step Al(N(CH3)2)Cl2* → AlCl2* + N(CH3)2* on the Al/Ru-terminated RuAl(110) surface by RPBE//rev-vdW-DF2 (remark: this method puts whole depositions too far uphill) → energy change of the surface reaction, each species adsorbed on its own 0.44 eV
pristine Cu(100), band of the skeletal bend at N bonded to two C and two Cu (mixed with the rock of CH3 bonded to N; symmetric Cu-N stretch of N bonded to two C and two Cu; one mode per cell) at the reacting site after the step SiMe3(NMe2) → SiMe3* + NMe2*, 1.0 nm² cell by rev-vdW-DF2 (remark: such values missed their lab check in r2SCAN+rVV10; the product may have lower forms) → ν̃_harm 476 cm-1
H_i in a-In-Sn-O (In:Sn = 9:1), 153-atom sample no. 2 by r²SCAN + transition-state theory (remark: a learned potential made the glass; not checked against measurements) → proton/deuteron diffusivity ratio (100 °C) 1.9, proton/deuteron diffusivity ratio (200 °C) 1.6, proton/deuteron diffusivity ratio (300 °C) 1.5, proton/deuteron diffusivity ratio (400 °C) 1.4
Hf0.25Zr0.75O2:Ba (3.12 cat%) in the monoclinic P21/c phase with compensating V_O on 1.56% of sites, stress-free, one quasi-random Zr24Hf7BaO63 cell by HSE06 → mean static relative permittivity at constant strain 19.2, smallest principal component of the clamped static dielectric tensor 16.3, intermediate principal component of the static permittivity tensor (clamped) 20.3, largest eigenvalue of the static dielectric tensor at fixed strain 21.1
amorphous In-Ga-Zn-O (In:Ga:Zn = 2:1:1), O atom (bonded to 2 In and 1 Ga; 3.51 Å from the defect) at an O vacancy with one H 2.3 Å away (charge -1; as H on metal; the missing O was bonded to 1 In and 2 Ga; the metals nearest to the vacant site are Ga at 1.7 Å, In at 1.7 Å, Ga at 2.2 Å, Zn at 3.2 Å and In at 3.2 Å) by r2SCAN (remark: not checked against measurements; a learned potential made the glass; it may ionize in a larger cell; metals trap two of the electrons, and in HSE06 such forms are almost never as stable as charge +1; without the cell's charged background, about 0.2 eV higher per unit of positive charge; with the core hole its sign may differ) → O 1s XPS binding energy shift (initial-state approximation) referenced to the mean of all O sites in the defect-free film 0.28 eV, O 1s binding energy shift in the initial-state approximation, relative to the same atom without the defect -0.10 eV
hydroxylated α-Al2O3(0001) surface with 15.3 bridging OH groups per nm², Cu atom (in C8H17Cu2N2; bonded to N and Cu, and to O of the surface; one of 2 alike) of the adsorbed product of the step O-H* + [Cu(iPr-amd)]2 → O-Cu2(iPr-amd)* + HiPr-amd (iPr-amd = N,N'-diisopropylacetamidinato), coverage 0.73 per nm² by r²SCAN ΔSCF on r²SCAN+rVV10 geometries (remark: its lab check passed, but had no case like this; its calibration, in a metal, may not carry over; the product may have lower forms; less sure for a transition metal in a compound) → Cu 2p3/2 core-level binding energy (CLBE, from the surface's pre-adsorption vacuum level, aligned to one measured peak) 936.63 eV
wurtzite GaN in P63mc, Re on Ga's site, charge +2, spin 1, about C3v symmetry by r²SCAN on HSE06 geometries → net unpaired spin on all gallium atoms combined 0.19 electrons, net unpaired spin on all nitrogen atoms combined 0.49 electrons, net unpaired spin on all rhenium atoms combined 1.32 electrons
B- and P-doped silica glass with B:P:Si = 3:2:14 (simulated as Si28B6P4O75), one Cl2 molecule, at one cell's bottleneck, in a ring of 8 Si, 1 B, 2 P and 11 O atoms, centred 1.82 Å from the nearest atom of the undisturbed glass, closest contact Cl to O 2.68 Å by transition-state theory on r²SCAN+rVV10 (remark: not checked against measurements; the glass is a bond-switching model; may hold only below about 10^5 Pa; uncertain by an order of magnitude or more; a real film may be far more permeable) → log₁₀ gas permeability in mol·m/(m²·s·Pa), that cell, dilute limit, 25 °C -34.1
β-Ga2O3 in #12, Al_Ga, charge 0, at a 6-fold site of Ga, Cs symmetry, atom: the defect's Al, with 6 O as neighbours by r2SCAN → highest single-atom vibrational wavenumber with all other atoms frozen 438 cm-1, second-highest vibrational wavenumber from the single-atom partial Hessian (all other atoms frozen) 433 cm-1, Einstein wavenumber along the softest principal axis (all other atoms fixed) 388 cm-1
a single Pt adatom at a close-packed step of Ta(110) by transition-state theory on r²SCAN+rVV10 with PBEsol's prefactor (remark: this method missed its lab check on barriers; the slab's magnetism may be an artefact) → periphery-diffusion hopping rate per path along the foot of the step at 25 °C 35 s⁻¹, periphery-diffusion hopping rate per path along the foot of the step at 100 °C 4900 s⁻¹, periphery-diffusion hopping rate per path along the foot of the step at 250 °C 1.4e+06 s⁻¹, periphery-diffusion hopping rate per path along the foot of the step at 400 °C 3.1e+07 s⁻¹
single cobalt adatom on a bare InP(110) surface by HSE06+D3(BJ)//r²SCAN+rVV10 (remark: the same calculation in r2SCAN+rVV10 missed its lab check on metal adatoms; the adatom is metastable, as it's lower once it enters or rearranges the surface; it lies within the top layers, so is no ordinary adatom; D3's coefficients switch near this geometry) → E_ads (vs. isolated atom, negative = bound) -2.125 eV
monoclinic ZrO2 in #14, C_O–Mg_Zr, in its lowest form at each charge by r2SCAN (remark: not checked against measurements) → relaxation volume of the defect with charge +2, electron chemical potential at the VBM -0.1 Å³, Ω_rel for q = +2 with EF at the conduction-band minimum 0.1 Å³, biaxial strain coefficient of the formation energy ((001) plane, tensile strain positive) in charge state +2, Fermi energy at the valence-band maximum -9 meV/%, rate of change of formation energy with axial tensile strain, stress applied along [100] only, charge +2, electron chemical potential at the valence band maximum 6 meV/%
charge-compensated Al-doped tetragonal Hf0.75Zr0.25O2 (P42/nmc) with Al on 12.5% of cation sites and vacancies on 3.12% of O sites, stress-free, one quasi-random Hf21Zr7Al4O62 cell by HSE06 on r²SCAN+rVV10 geometries (remark: the same calculation in r2SCAN+rVV10 missed its lab check; the tetragonal cell is distorted, and is tetragonal only on average) → energy relative to the polar orthorhombic Pca2_1 phase -41.3 meV per formula unit
amorphous In-Ga-Zn-O (In:Ga:Zn = 1:4:1), O atom (bonded to 1 In, 1 Ga and 1 Zn; 3.32 Å from the defect) at an O vacancy holding one H (charge -1; as H on metal; the missing O was bonded to 1 In and 2 Ga; nearest metals In at 1.8 Å, Ga at 1.8 Å, Ga at 2.4 Å, Ga at 3.2 Å and Ga at 3.3 Å) by r2SCAN (remark: such values missed their lab check; a learned potential made the glass; metals trap two of the electrons, and in HSE06 such forms are almost never as stable as charge +1) → ¹⁷O NMR quadrupolar coupling parameter C_Q 5.14 MHz, quadrupolar asymmetry parameter ηQ 0.15
Ca2Pt2Cd in #71 by r2SCAN (remark: not checked against measurements) → (ħω_p,a)² 32.9 eV², squared Drude plasma frequency (ħω_p)² along b 27.0 eV², (ħω_p,c)² 18.0 eV²
aqueous-phase rupture of the Si–Ge linkage in SiH(OH)2-GeH3, a cluster mimicking SiGe, by HF2⁻ in the presence of NH4⁺, 3 further explicit waters, etchant at 1 mol/L, its parts already together, associative path by PBE0-D3(BJ)/SMD//B3LYP-D4 (remark: this method missed its lab check) → Gibbs energy change ΔG for forming the prereaction complex from the separated reactants at 25 °C 12.9 kJ mol⁻¹, relative Gibbs energy of TS1 (Si-F formation, 25 °C, separated reactants taken as zero) 51.8 kJ mol⁻¹, relative Gibbs energy of intermediate 1 (adduct, 25 °C, separated reactants = 0) 32.5 kJ mol⁻¹, ΔG of TS2 vs. separated reactants (Si–Ge cleavage, 25 °C) 47.4 kJ mol⁻¹, relative Gibbs energy ΔG of INT2 (bond cleaved, incoming group bound to the central atom, 25 °C, separated reactants as zero) 19.1 kJ mol⁻¹, relative free energy of the product complex (PC) at 25 °C, with the sum of the isolated reactants set to zero -85.6 kJ mol⁻¹
gaseous CuCl(CNMe), name: chloro(methyl isocyanide)copper by binary-encounter-Bethe (BEB) theory on G0W0 levels//ωB97X-D3(BJ) (remark: not checked against measurements) → total electron-impact ionization cross section at 10 eV 0.185 Å², total electron-impact ionization cross section at 12 eV 0.889 Å², total electron-impact ionization cross section at 15 eV 2.11 Å², total electron-impact ionization cross section at 20 eV 4.38 Å², total electron-impact ionization cross section at 30 eV 8.12 Å², total electron-impact ionization cross section at 50 eV 11.7 Å²
NiSi2 in #225, fluorite-type structure, in shear on (111) along [11-2], other stresses relaxed by r2SCAN → strain normal to the shear plane at 21% shear strain 1.2 %, strain normal to the shear plane at 23.8% shear strain 1.4 %, strain normal to the shear plane at 24.5% shear strain 1.4 %, strain normal to the shear plane at 25.4% shear strain 1.4 %, strain normal to the shear plane at 26.2% shear strain 1.5 %, strain normal to the shear plane at 28% shear strain 2.1 %
interstitial H in amorphous In-W oxide (In:W = 5:1), 165-atom sample no. 3 by HSE06 (remark: a learned potential made the glass; the activation energy is too high, to judge by measurements on In-Ga-Zn oxides) → long-range migration barrier from the lowest-energy site, charge state +1 1.23 eV
amorphous In-Ga mixed oxide with a molar In-to-Ga ratio of 2:1, O atom (neighbours Ga at 1.91 Å (which has 4 O), Ga at 1.98 Å (5 O), In at 2.28 Å (6 O), In at 2.32 Å (6 O)), defect-free, quenched sample 7, 1 eV broadening, energy scale calibrated to ZnO's measured peak by r²SCAN with half a core hole (remark: such values missed their lab check; a learned potential made the glass) → oxygen K-edge photoabsorption onset (defined by σ reaching 0.25 Mb) 532.64 eV, O K-edge XAS centroid (528–548 eV) 538.57 eV, photon energy of the 1st of 3 absorption maxima at the oxygen K edge 535.2 eV, energy of the 2nd of 3 peaks in the O K-edge XANES 537.2 eV, energy position of peak 3 of 3 in the O K-edge absorption spectrum 538.9 eV
diffusion of the interstitial F along the Σ3 (112)[1-10] symmetric tilt grain boundary in L12 Al3Sc by r2SCAN (remark: not checked against measurements) → defect segregation energy with respect to bulk Al3Sc (negative = bound) -1.12 eV
gaseous NbF5(SMe2), name: (dimethyl sulfide)pentafluoroniobium by r²SCAN-D4//ωB97X-D3(BJ) (remark: not checked against measurements) → vertical ionization energy 10.10 eV, ionization energy (adiabatic, cation in loosely held pieces) 8.92 eV, electron affinity at the fixed neutral geometry 0.61 eV, EA_adiab 1.22 eV, vertical photodetachment energy of the anion 1.70 eV
dimerized Ge(100)-(2×1) with one terminal Ge-H bond per dimer atom, etch step (*Ge)GeI3 → *GeI + GeI2(g) (GeI2 leaving; once the site has reacted with 2 HI), 1.28 nm² cell by HSE06-D3(BJ)//r²SCAN+rVV10 with a ωB97M-V cluster correction (remark: r2SCAN+rVV10 missed its lab check on barriers) → E_act 0.60 eV, maximum energy increase from any state to any later state along the reaction path, counting desorption 1.08 eV
gaseous TaCl3(NH2), name: amidotrichlorotantalum by binary-encounter-Bethe (BEB) theory on G0W0 levels//ωB97X-D3(BJ) (remark: not checked against measurements) → Maxwellian-averaged ionization rate coefficient at an electron temperature of 2 eV 6.6e-16 m³/s, Maxwellian-averaged ionization rate coefficient at an electron temperature of 3 eV 4.6e-15 m³/s, Maxwellian-averaged ionization rate coefficient at an electron temperature of 5 eV 2.7e-14 m³/s, Maxwellian-averaged ionization rate coefficient at an electron temperature of 10 eV 1.3e-13 m³/s